Computed values

| compound | symmetry | system | method | result |
|---|---|---|---|---|
| hexagonal SmAuSn | P6$_{3}$mc, #186 | - | DFT-PBEsol | lattice parameter along the a axis 4.733 Å; lattice parameter c 7.420 Å; crystallographic density D$_{x}$ 10.75 g/cc; mean nearest-neighbour distance 2.898 Å |
| monoclinic Au$_{2}$CuSn$_{3}$ | C2/m, #12 | biaxially strained by +1% in the (001) plane | DFT-PBE | lattice parameter along the a axis 13.38 Å; length of lattice vector b 4.401 Å; lattice parameter c 9.180 Å; crystallographic density D$_{x}$ 10.00 g/cc; mean nearest-neighbour distance 2.745 Å; distance from gold to the closest atom in its first coordination shell 2.658 Å |